Relaxed structures from a DFT study of interstitial C in MgZnSe2 (P-4m2)

They can include metastable forms and reference structures, such as a clean host or a free molecule. Learned potentials proposed many of the starting structures, and made any amorphous part.

A periodic cell (CMg12Se24Zn12, charge -2), relaxed in HSE06 with forces of up to 0.14 eV/Å left:
49
Lattice="-4.0806 -8.1612 -5.8158 4.0806 -8.1612 5.8158 -8.1612 4.0806 5.8158" pbc="T T T"
Zn -6.211 -6.158 -2.955
Se -2.025 -8.087 -1.577
Se -6.33 -4.132 -1.597
Se -2.08 -12.262 -1.541
Se -6.115 -8.155 -1.46
Se -2.192 -4.161 -1.538
Mg -0.035 -12.306 -0.008
Mg -0.052 -8.193 -0.005
Mg -4.026 -8.128 -0.023
Mg -0.146 -4.081 -0.032
Mg -4.32 -3.973 -0.011
Mg -8.451 -3.819 -0.003
Mg -8.146 -8.105 0.102
C -8.809 -2.014 0.957
Se -6.808 -2.007 1.204
Se -0.121 -14.336 1.49
Se -4.186 -10.222 1.452
Se -0.081 -10.241 1.504
Se -4.125 -6.056 1.456
Se -0.054 -6.125 1.487
Se -8.16 -5.971 1.45
Se 0.136 -2.048 1.503
Se -3.718 -2.11 1.642
Zn -9.968 -1.977 2.493
Zn -6.154 -6.045 2.834
Zn -6.216 -10.228 2.9
Zn -2.154 -10.237 2.877
Zn -10.099 -6.078 2.935
Zn -2.1 -6.108 2.858
Zn 1.947 -10.255 2.965
Zn 1.943 -6.198 2.95
Zn -1.761 -2.048 3.025
Zn -5.681 -2.07 3.242
Se -6.289 -8.106 4.137
Se -6.332 -12.325 4.175
Se -2.262 -8.143 4.17
Se 1.772 -8.215 4.362
Se -6.069 -4.167 4.435
Se -2.023 -4.127 4.354
Se -6.121 0.022 4.457
Mg -4.359 -8.382 5.798
Mg 3.917 -8.177 5.77
Mg -0.437 -8.389 5.931
Mg -4.04 -4.196 5.928
Mg 0.008 -4.182 5.859
Se -4.202 -6.282 7.334
Se -0.127 -6.256 7.321
Se -4.188 -2.07 7.328
Zn -2.164 -6.238 8.697

A periodic cell (CMg12Se24Zn12, charge +4), relaxed in HSE06:
49
Lattice="-4.0806 -8.1612 -5.8158 4.0806 -8.1612 5.8158 -8.1612 4.0806 5.8158" pbc="T T T"
Zn -2.053 -10.188 -2.873
Zn -6.587 -6.15 -2.62
Zn -2.012 -6.133 -2.647
Se -2.102 -12.242 -1.563
Se -6.087 -8.213 -1.589
Se -6.025 -4.09 -1.578
Se -2.033 -8.197 -1.477
Se -1.991 -4.061 -1.483
Mg -0.237 -12.087 0.041
Mg -8.049 -8.173 0.022
Mg -4.094 -8.158 -0.017
Mg -7.965 -4.232 0.004
Mg -4.016 -4.157 0.004
Mg -0.179 -0.19 0
Mg -0.062 -8.141 0.088
Mg 0.001 -4.119 0.061
Se 0.45 -14.302 1.211
Se -8.592 -2.011 1.174
Se -4.074 -2.053 1.438
Se -4.068 -10.195 1.483
Se -4.029 -6.166 1.543
Se 0.009 -6.121 1.543
Se 0.035 -2.092 1.546
Se -0.025 -10.169 1.58
Se -8.137 -6.176 1.582
Zn -6.14 -10.211 2.644
Zn -6.059 -5.635 2.604
Zn -2.03 -2.103 2.822
Zn -2.083 -10.155 2.901
Zn -1.978 -6.091 2.933
Zn 2.019 -6.116 2.913
Zn 1.97 -10.223 2.953
Zn -5.557 -2.033 3.28
Se 2.01 -8.161 4.251
Se -2.027 -8.141 4.272
Se -2.101 -4.061 4.266
Se -6.165 -4.057 4.375
Se -6.084 0.021 4.373
Se -6.111 -11.806 4.628
Se -6.186 -8.612 4.622
Mg -0.062 -4 5.721
C -6.125 -10.204 5.816
Mg 0.008 -8.161 5.755
Mg -3.981 -7.93 5.763
Mg -4.053 -4.067 5.83
Se -0.02 -6.071 7.246
Se -4.138 -2.035 7.312
Se -4.125 -6.049 7.403
Zn -2.042 -6.613 8.368

A periodic cell (CMg12Se24Zn12, charge +4), relaxed in DD-RSH-CAM:
49
Lattice="-4.0806 -8.1612 -5.8158 4.0806 -8.1612 5.8158 -8.1612 4.0806 5.8158" pbc="T T T"
Zn -6.601 -6.254 -2.591
Zn -2.022 -6.085 -2.379
Se -5.925 -4.149 -1.664
Se -2.104 -12.232 -1.527
Se -6.092 -8.287 -1.5
Se -2.011 -8.245 -1.435
Se -1.979 -3.955 -1.397
Mg -7.798 -4.217 -0.059
Mg -4.064 -8.201 0.035
Mg -4.028 -4.132 0.049
Mg -0.265 -0.223 -0.034
Mg -8.094 -8.204 0.062
Mg 0.016 -8.181 0.076
Mg 0.023 -4.124 0.117
Se 0.48 -14.354 1.321
Se -8.588 -2.101 1.305
Se -4.113 -10.253 1.518
Se -0.031 -10.253 1.509
Se -4.049 -6.158 1.485
Se -0.017 -6.16 1.535
Se -8.15 -6.116 1.466
Se -4.069 -2.031 1.45
Se 0.034 -2.066 1.551
Zn -6.157 -9.822 2.691
Zn -6.081 -6.001 2.797
Zn -2.073 -10.182 2.852
Zn 1.962 -10.209 2.888
Zn -2.042 -6.166 2.914
Zn -10.159 -6.125 2.892
Zn 2.006 -6.072 2.889
Zn -2.03 -2.147 2.866
Zn -5.549 -2.066 3.309
Se 1.969 -8.151 4.216
Se -6.186 -7.987 4.225
Se -2.057 -8.218 4.308
Se -6.142 -4.104 4.344
Se -2.095 -4.131 4.285
Se -6.102 0.005 4.394
Se -6.09 -11.745 4.747
Mg -4.142 -7.977 5.607
Mg -0.01 -8.174 5.749
Mg -8.217 -8 5.653
Mg -0.073 -4.035 5.746
Mg -4.063 -4.118 5.824
C -6.098 -10.724 6.283
Se -4.143 -6.156 7.332
Se -0.016 -6.107 7.251
Se -4.119 -2.094 7.331
Zn -2.064 -6.678 8.343

A periodic cell (CMg12Se24Zn12, charge +3, net moment 1 μB), relaxed in DD-RSH-CAM:
49
Lattice="-4.0806 -8.1612 -5.8158 4.0806 -8.1612 5.8158 -8.1612 4.0806 5.8158" pbc="T T T"
Zn -6.563 -6.226 -2.608
Zn -2.027 -6.113 -2.506
Se -5.981 -4.119 -1.629
Se -2.07 -12.241 -1.506
Se -6.105 -8.271 -1.506
Se -2.02 -8.234 -1.436
Se -1.989 -3.998 -1.43
Mg -4.074 -8.183 0.034
Mg -7.893 -4.197 -0.035
Mg -4.038 -4.125 0.02
Mg -0.188 -0.192 -0.002
Mg -8.099 -8.203 0.069
Mg 0.012 -8.169 0.065
Mg 0.007 -4.13 0.095
Se 0.44 -14.323 1.286
Se -8.562 -2.062 1.273
Se -4.067 -2.03 1.443
Se -4.122 -10.226 1.513
Se -0.022 -10.225 1.515
Se -0.002 -6.154 1.542
Se -8.159 -6.124 1.478
Se -4.052 -6.135 1.483
Se 0.036 -2.087 1.548
Zn -2.078 -10.164 2.844
Zn -6.152 -9.966 2.825
Zn -6.091 -6.039 2.807
Zn 1.973 -10.205 2.904
Zn -2.041 -6.159 2.912
Zn -10.164 -6.133 2.915
Zn 2.031 -6.087 2.903
Zn -2.026 -2.137 2.862
Zn -5.603 -2.083 3.261
Se -6.172 -8.003 4.237
Se -2.068 -8.196 4.31
Se 2.007 -8.157 4.254
Se -6.137 -4.114 4.339
Se -2.082 -4.12 4.289
Se -6.104 -0.014 4.379
Se -6.1 -11.777 4.659
Mg -0.007 -8.168 5.737
Mg -8.181 -8.051 5.72
Mg -4.151 -8.035 5.673
Mg -4.062 -4.099 5.826
Mg -0.048 -4.019 5.753
C -6.103 -10.719 6.228
Se -4.136 -6.128 7.333
Se -0.013 -6.106 7.254
Se -4.103 -2.082 7.334
Zn -2.067 -6.639 8.368

A periodic cell (CMg12Se24Zn12, charge +2), relaxed in DD-RSH-CAM with forces of up to 0.11 eV/Å left:
49
Lattice="-4.0806 -8.1612 -5.8158 4.0806 -8.1612 5.8158 -8.1612 4.0806 5.8158" pbc="T T T"
Mg -4.017 -8.079 -5.709
C -2.688 -5.476 -2.89
Zn -6.389 -6.079 -2.744
Se -2.366 -4.055 -1.757
Se -6.08 -8.165 -1.557
Se -2.057 -12.378 -1.478
Se -6.183 -4.007 -1.549
Se -1.949 -8.598 -1.399
Mg -4.094 -12.215 0.018
Mg -4.067 -8.167 -0.024
Mg -8.17 -4.195 -0.043
Mg -4.334 -4.079 0.112
Se -7.842 -2.145 1.397
Se 0.031 -2.077 1.416
Se -4.132 -10.176 1.504
Se -8.108 -6.208 1.475
Se -4.043 -6.142 1.474
Se -0.017 -6.089 1.462
Se -3.939 -2.025 1.465
Se -0.054 -10.078 1.58
Se 0.022 -13.888 1.714
Zn -10.169 -6.406 2.792
Zn -6.159 -10.206 2.903
Zn -2.143 -10.085 2.915
Zn -6.071 -6.175 2.889
Zn -2.024 -6.095 2.905
Zn -9.488 -2.822 2.938
Zn -5.894 -2.084 2.937
Zn -1.941 -2.068 2.892
Se -6.15 -12.212 4.348
Se -6.118 -8.182 4.328
Se -2.073 -8.099 4.336
Se -6.063 -4.13 4.288
Se -2.01 -4.072 4.294
Se -6.122 -0.035 4.281
Se 2.078 -8.087 4.424
Mg -8.175 -7.828 5.697
Mg -8.196 -0.045 5.704
Mg -4.104 -8.168 5.849
Mg -0.038 -8.134 5.819
Mg -8.057 -4.059 5.834
Mg -4.03 -4.134 5.807
Mg -4.056 -0.081 5.779
Se -0.064 -6.1 7.328
Se -4.087 -2.095 7.3
Se -4.104 -6.145 7.377
Zn -6.156 -5.815 8.625
Zn -6.117 -2.083 8.67
Zn -2.078 -6.108 8.782

A periodic cell (CMg12Se24Zn12, charge +1, net moment 1 μB), relaxed in DD-RSH-CAM with forces of up to 0.40 eV/Å left:
49
Lattice="-4.0806 -8.1612 -5.8158 4.0806 -8.1612 5.8158 -8.1612 4.0806 5.8158" pbc="T T T"
Mg -4.038 -7.994 -5.662
C -2.707 -5.472 -2.865
Zn -6.283 -6.077 -2.84
Se -2.411 -3.985 -1.679
Se -6.084 -8.158 -1.55
Se -2.055 -12.366 -1.497
Se -6.192 -4.025 -1.544
Se -1.916 -8.589 -1.42
Mg -0.137 -4.097 -0.153
Mg -4.038 -8.149 -0.058
Mg -8.176 -4.213 -0.058
Mg -4.084 -12.227 0.018
Mg -4.29 -4.057 0.083
Se -0.019 -6.073 1.431
Se -7.798 -2.183 1.386
Se 0.034 -2.052 1.392
Se -4.12 -10.167 1.484
Se -8.108 -6.221 1.469
Se -4.047 -6.134 1.473
Se -3.943 -2.006 1.487
Se -0.033 -10.102 1.572
Se -0.067 -13.889 1.689
Zn -10.174 -6.389 2.785
Zn -6.138 -10.208 2.908
Zn -2.117 -10.118 2.911
Zn 2.008 -9.998 2.893
Zn -6.069 -6.178 2.892
Zn -2.02 -6.106 2.894
Zn -9.51 -2.755 2.918
Zn -1.926 -2.051 2.893
Zn -5.892 -2.073 2.952
Se -6.108 -8.183 4.335
Se -2.075 -8.112 4.332
Se -6.045 -4.131 4.296
Se -2.003 -4.073 4.292
Se -6.156 -0.031 4.316
Se -6.181 -12.218 4.362
Se 2.084 -8.078 4.421
Mg -8.172 -7.92 5.742
Mg -0.034 -8.125 5.819
Mg -8.046 -4.079 5.839
Mg -4.018 -4.143 5.818
Mg -4.058 -0.084 5.769
Mg -4.098 -8.197 5.873
Se -0.083 -6.101 7.343
Se -4.077 -2.094 7.301
Se -4.117 -6.151 7.367
Zn -6.128 -2.087 8.665
Zn -2.097 -6.116 8.784

A periodic cell (CMg12Se24Zn12, net moment 2 μB), relaxed in DD-RSH-CAM with forces of up to 0.20 eV/Å left:
49
Lattice="-4.0806 -8.1612 -5.8158 4.0806 -8.1612 5.8158 -8.1612 4.0806 5.8158" pbc="T T T"
Zn -6.135 -6.177 -2.879
Zn -2.032 -6.223 -2.856
Zn -2.027 -10.267 -2.838
Se -1.99 -12.322 -1.46
Se -6.119 -8.222 -1.482
Se -6.14 -4.128 -1.484
Se -1.991 -4.146 -1.517
Se -2.031 -8.244 -1.429
Mg -4.042 -4.058 -0.067
Mg -4.048 -12.257 0.047
Mg 0.029 -8.283 0.047
Mg -4.1 -8.223 0.047
Mg 0.006 -4.178 0.043
Mg -8.214 -4.115 -0.031
Mg -0.031 -0.13 0.043
Se -4.01 -6.093 1.439
Se -0.003 -6.223 1.542
Se -8.197 -6.136 1.481
Se -8.16 -2.125 1.544
Se -4.071 -2.054 1.494
Se 0.004 -14.418 1.565
Se -0.027 -10.333 1.55
Se -4.149 -10.234 1.586
Se 0.012 -2.15 1.569
Zn -6.095 -5.628 2.574
Zn -2.064 -10.248 2.918
Zn 2.047 -6.191 2.933
Zn -2.046 -2.099 2.932
Zn -6.099 -1.924 2.9
Zn -2.032 -6.155 2.959
Zn -6.146 -10.308 3.111
Se -6.174 -12.418 4.347
Se -2.119 -8.214 4.329
Se 2.027 -8.239 4.325
Se -6.089 -3.906 4.342
Se -2.021 -4.122 4.356
Se -6.095 0.005 4.382
C -6.136 -8.933 4.572
Se -6.155 -7.098 4.587
Mg -8.083 -8.354 5.831
Mg -4.193 -8.319 5.795
Mg -0.036 -8.184 5.792
Mg -4.048 -4.14 5.878
Mg -4.043 -0.079 5.869
Se -4.06 -6.229 7.324
Se 0.01 -6.167 7.325
Se -4.044 -2.094 7.401
Zn -6.107 -6.182 8.709
Zn -2.04 -6.204 8.712

A periodic cell (CMg12Se24Zn12, charge -1, net moment 1 μB), relaxed in DD-RSH-CAM with forces of up to 0.24 eV/Å left:
49
Lattice="-4.0806 -8.1612 -5.8158 4.0806 -8.1612 5.8158 -8.1612 4.0806 5.8158" pbc="T T T"
Zn -6.228 -6.144 -2.918
Se -2.091 -12.25 -1.548
Se -6.131 -8.163 -1.462
Se -2.047 -8.106 -1.548
Se -2.132 -4.16 -1.544
Se -6.268 -4.11 -1.539
Mg -8.413 -3.814 -0.077
Mg -0.066 -12.296 -0.021
Mg -0.054 -8.182 0
Mg -4.059 -8.142 -0.015
Mg -0.11 -4.089 -0.013
Mg -4.198 -4.042 -0.034
Mg -8.128 -8.07 0.107
C -8.908 -2.039 1.095
Se -7.017 -2.045 1.326
Se -8.183 -5.93 1.441
Se -0.161 -14.318 1.481
Se -4.155 -10.215 1.463
Se -0.072 -10.24 1.476
Se -4.117 -6.087 1.471
Se -0.068 -6.13 1.486
Se 0.072 -2.041 1.484
Se -3.855 -2.083 1.577
Zn -10.132 -2.045 2.643
Zn -6.165 -6.048 2.839
Zn 1.97 -10.269 2.903
Zn -6.219 -10.221 2.861
Zn -2.113 -10.237 2.886
Zn 1.965 -6.158 2.901
Zn -10.15 -6.084 2.909
Zn -2.097 -6.133 2.899
Zn -1.868 -2.051 2.977
Zn -5.717 -2.064 3.313
Se -6.309 -12.307 4.177
Se -2.183 -8.178 4.25
Se -6.285 -8.127 4.165
Se 1.892 -8.209 4.29
Se -2.045 -4.115 4.35
Se -6.074 -4.183 4.46
Se -6.104 0.049 4.475
Mg -4.322 -8.439 5.733
Mg -0.18 -8.275 5.828
Mg 3.956 -8.166 5.779
Mg -0.006 -4.14 5.838
Mg -4.036 -4.22 5.926
Se -4.178 -6.342 7.285
Se -0.106 -6.206 7.302
Se -4.172 -2.063 7.277
Zn -2.151 -6.239 8.679

A periodic cell (CMg12Se24Zn12, charge -2), relaxed in DD-RSH-CAM with forces of up to 0.28 eV/Å left:
49
Lattice="-4.0806 -8.1612 -5.8158 4.0806 -8.1612 5.8158 -8.1612 4.0806 5.8158" pbc="T T T"
Zn -6.21 -6.164 -2.956
Se -2.026 -8.086 -1.563
Se -6.328 -4.136 -1.59
Se -2.084 -12.261 -1.527
Se -2.194 -4.162 -1.524
Se -6.118 -8.157 -1.443
Mg -0.037 -12.305 -0.009
Mg -0.053 -8.191 -0.004
Mg -4.028 -8.126 -0.022
Mg -0.147 -4.082 -0.032
Mg -4.323 -3.973 -0.011
Mg -8.446 -3.816 -0.005
Mg -8.148 -8.103 0.104
C -8.809 -2.014 0.948
Se -6.813 -2.006 1.208
Se -4.183 -10.221 1.437
Se -4.126 -6.056 1.441
Se -8.161 -5.969 1.434
Se -0.114 -14.335 1.477
Se -0.083 -10.241 1.489
Se -0.053 -6.124 1.475
Se 0.135 -2.048 1.486
Se -3.711 -2.111 1.625
Zn -9.963 -1.979 2.5
Zn -6.155 -6.039 2.833
Zn -6.212 -10.227 2.903
Zn -2.155 -10.236 2.879
Zn -10.1 -6.078 2.931
Zn -2.101 -6.103 2.856
Zn 1.946 -10.255 2.963
Zn 1.945 -6.199 2.95
Zn -1.759 -2.048 3.026
Zn -5.673 -2.07 3.245
Se -6.292 -8.101 4.148
Se -6.334 -12.328 4.187
Se -2.264 -8.138 4.178
Se 1.768 -8.216 4.377
Se -2.026 -4.126 4.37
Se -6.072 -4.166 4.453
Se -6.123 0.021 4.473
Mg -4.355 -8.385 5.796
Mg 3.915 -8.178 5.769
Mg -0.443 -8.393 5.932
Mg -4.041 -4.197 5.93
Mg 0.005 -4.182 5.861
Se -4.201 -6.283 7.319
Se -0.126 -6.258 7.305
Se -4.184 -2.069 7.314
Zn -2.164 -6.243 8.696

A periodic cell (CMg12Se24Zn12, charge +4), relaxed in DD-RSH-CAM:
49
Lattice="-4.0806 -8.1612 -5.8158 4.0806 -8.1612 5.8158 -8.1612 4.0806 5.8158" pbc="T T T"
Zn -2.053 -10.19 -2.875
Zn -6.573 -6.15 -2.629
Zn -2.012 -6.134 -2.643
Se -6.088 -8.217 -1.572
Se -6.023 -4.088 -1.559
Se -2.103 -12.243 -1.547
Se -2.033 -8.201 -1.462
Se -1.989 -4.058 -1.467
Mg -0.238 -12.087 0.041
Mg -8.051 -8.174 0.023
Mg -4.092 -8.161 -0.017
Mg -7.967 -4.23 0.003
Mg -4.012 -4.154 0.005
Mg -0.179 -0.19 -0.001
Mg -0.062 -8.142 0.088
Mg 0.005 -4.119 0.06
Se 0.452 -14.303 1.198
Se -8.594 -2.009 1.161
Se -4.087 -2.052 1.427
Se -4.064 -10.195 1.468
Se -4.026 -6.168 1.524
Se 0.009 -6.121 1.528
Se 0.036 -2.093 1.53
Se -0.027 -10.169 1.563
Se -8.138 -6.175 1.564
Zn -6.14 -10.211 2.64
Zn -6.058 -5.651 2.614
Zn -2.032 -2.103 2.819
Zn -2.082 -10.154 2.904
Zn -1.979 -6.091 2.932
Zn 2.018 -6.115 2.912
Zn 1.969 -10.222 2.952
Zn -5.568 -2.033 3.286
Se 2.011 -8.159 4.265
Se -2.026 -8.14 4.291
Se -2.103 -4.059 4.281
Se -6.167 -4.069 4.393
Se -6.082 0.036 4.387
Se -6.111 -11.803 4.641
Se -6.187 -8.614 4.633
Mg -0.062 -4.001 5.721
C -6.126 -10.203 5.816
Mg 0.011 -8.162 5.756
Mg -3.984 -7.929 5.761
Mg -4.057 -4.07 5.83
Se -0.01 -6.07 7.228
Se -4.141 -2.037 7.293
Se -4.129 -6.05 7.387
Zn -2.04 -6.596 8.372

A periodic cell (CMg12Se24Zn12, net moment 2 μB), relaxed in HSE06:
49
Lattice="-4.0806 -8.1612 -5.8158 4.0806 -8.1612 5.8158 -8.1612 4.0806 5.8158" pbc="T T T"
Zn -6.106 -6.034 -2.886
Zn -2.065 -6.007 -2.701
Se -2.022 -12.423 -1.492
Se -6.015 -8.096 -1.527
Se -6.135 -3.999 -1.482
Se -2.081 -3.899 -1.48
C -2.049 -7.388 -1.254
Se -2.068 -9.22 -1.25
Mg -8.089 -8.182 -0.064
Mg 0.034 -16.238 0.048
Mg -4.066 -12.12 0.043
Mg -3.994 -7.959 0.025
Mg -0.105 -8.002 -0.015
Mg -0.032 -4.065 -0.037
Mg -8.185 -4.015 0.025
Mg -4.1 -3.962 0.047
Mg 0.012 -12.169 0.065
Se 0.009 -10.083 1.542
Se -8.095 -6.141 1.45
Se -0.02 -2.035 1.474
Se 0.043 -14.215 1.592
Se -4.097 -10.066 1.561
Se -4.087 -5.986 1.598
Se -0.005 -6.046 1.569
Se -8.227 -2.013 1.6
Se -4.082 -1.938 1.58
Zn -10.173 -6.621 2.569
Zn -6.122 -10.156 2.934
Zn -2.034 -10.126 2.925
Zn -6.148 -1.995 2.918
Zn -2.019 -1.993 2.941
Zn -6.131 -6.085 2.971
Zn -2.034 -6.049 2.968
Se -6.127 -12.198 4.312
Se -6.134 -8.121 4.337
Se -2.042 -8.095 4.344
Se -6.191 -4.023 4.324
Se -2.03 -4.005 4.341
Se -6.111 0.044 4.314
Se 2.059 -8.159 4.361
Mg -4.112 -4.054 5.811
Mg -4.089 -8.15 5.861
Mg 0.003 -8.07 5.854
Se -4.072 -6.081 7.341
Se -4.07 -2.02 7.329
Se 0.012 -6.021 7.366
Zn -2.038 -6.075 8.737
Zn -6.119 -6.034 8.712
Zn -6.101 -2.154 8.711

A periodic cell (CMg12Se24Zn12, net moment 2 μB), relaxed in DD-RSH-CAM:
49
Lattice="-4.0806 -8.1612 -5.8158 4.0806 -8.1612 5.8158 -8.1612 4.0806 5.8158" pbc="T T T"
Zn -6.106 -6.033 -2.885
Zn -2.065 -5.988 -2.721
Se -2.026 -12.418 -1.478
Se -6.014 -8.096 -1.516
Se -6.135 -4.001 -1.465
Se -2.081 -3.895 -1.462
C -2.047 -7.377 -1.256
Se -2.066 -9.207 -1.236
Mg -8.087 -8.18 -0.064
Mg 0.031 -16.241 0.048
Mg -4.068 -12.122 0.043
Mg -3.997 -7.979 0.027
Mg -0.099 -8.021 -0.014
Mg -0.032 -4.065 -0.035
Mg -8.185 -4.016 0.025
Mg -4.1 -3.965 0.05
Mg 0.008 -12.169 0.062
Se -8.092 -6.139 1.436
Se 0.013 -10.091 1.537
Se -0.008 -6.053 1.548
Se -0.021 -2.035 1.461
Se 0.039 -14.215 1.574
Se -4.101 -10.074 1.556
Se -4.083 -5.996 1.578
Se -8.224 -2.011 1.582
Se -4.082 -1.939 1.567
Zn -10.172 -6.607 2.577
Zn -6.129 -10.157 2.938
Zn -2.035 -10.127 2.929
Zn -6.148 -1.993 2.92
Zn -2.017 -1.993 2.938
Zn -6.13 -6.085 2.966
Zn -2.034 -6.05 2.966
Se -6.128 -12.2 4.328
Se -6.188 -4.025 4.335
Se -6.109 0.044 4.33
Se 2.057 -8.155 4.376
Se -6.135 -8.119 4.351
Se -2.042 -8.095 4.358
Se -2.03 -4.006 4.353
Mg -4.11 -4.053 5.811
Mg -4.089 -8.148 5.858
Mg 0.002 -8.072 5.856
Se -4.07 -6.08 7.326
Se -4.073 -2.017 7.315
Se 0.011 -6.022 7.354
Zn -2.038 -6.074 8.739
Zn -6.114 -6.031 8.715
Zn -6.105 -2.15 8.71
